DFT results

At the HSE06 level, a (100) slab of CoGeNi (space group Pmc2_1) (9.4 Å slab) shows a net magnetic moment μ of 0.68 Bohr magnetons per atom.

According to HSE06, a (11-20) slab of CuNi2Ru (space group P-6m2) (7.7 Å slab) has a calculated bandgap of 0.00 eV.